DFT-LDA predicts that La4Ni4Ge2AsP (Imm2) has a density of states within about 0.4 eV of the Fermi level of 0.719 states/eV per atom.